crystal, symmetry, method, remark, calculated band gap [eV], experiment
Th2FeP2, P63/mmc, r2SCAN+rVV10, -, 0.00, -
Li3SbS4, I-42m, r2SCANh, -, 3.34, -
Fe5O5F3, P1, r2SCAN+U, -, 0.93, -
BaMg3SiN4, P-1, HSE, -, 3.16, band gap = 4.0 eV (approximate)
Lu2OsCl2, R-3m, r2SCAN+rVV10, -, 0.00, -
Hg2MoSe2, P3m1, HSEsol, -, 0.36, -
LiPtGa2, Fm-3m, r²SCAN, -, 0.00, -
CuCr2S4, Pbam, GGA-PBE, -, 0.00, "CuCr2S4 (spinel, Fd-3m): band gap = 0 eV (metallic, no gap)"
MgRuSi, Pnma, r²SCAN, -, 0.00, -
cubic perovskite RbHgF3, Pm-3m, r2SCAN+rVV10, -, 1.08, -
HoRh2Si2, I4/mmm, r²SCAN, 4f levels left out, 0.00, -
IrVO4, Cc, HSE, -, 0.94, -
RbNbF6, R-3, r²SCAN, -, 6.15, -
BeAlF5, I-4, DD-r2SCANH, -, 15.12, -
YFeI, P-3m1, r2SCAN+rVV10, -, 0.00, -
Cs3AlCl6, Fm-3m, r2SCAN+rVV10, -, 5.45, -
LaYCu2Te4, P-3m1, HSEsol, -, 0.42, -
PbMnF4, Cmc21, GGA-PBE, -, 2.06, -
Li2RhCdIn, R3m, r2SCAN+rVV10, -, 0.00, -
BiOF, Pnma, HSE, -, 4.60, BiOF (P4/nmm): band gap = 3.4 eV
RbInSiSe4, I-4, r²SCAN, -, 2.36, -
LuBS3, Pna21, r²SCAN, -, 2.56, -
Li4NbSe2Cl3, R3m, HSE06+D3, -, 1.82, -
CoNi2Al4, P4/mmm, r²SCAN, -, 0.00, -